First-principles data

| Formula | Symmetry | Theory | Electronic density of states at the Fermi level N(E_F) [per eV per atom] |
|---|---|---|---|
| Sc2Pd3Cu | P-3m1 | r2SCAN | 0.59 |